Simulation summary

Crystal & Case & Method & Remark & Fermi level above the amorphous Hf₀.₅Zr₀.₅O₂ VBM at which charge states 0 and -1 have equal formation energy [eV] \\
\hline
near-interfacial V_O defect with one H atom added, a-Hf₀.₅Zr₀.₅O₂ on a-SiO₂ & 0.3 Å into the amorphous Hf0.5Zr0.5O2 from interface 1 & r2SCAN meta-GGA & one site in one model; a metastable level in HSE06; includes a wider rearrangement of the stack; its depth differs with its charge; the same calculation in HSE06 missed its lab check & 2.62 \\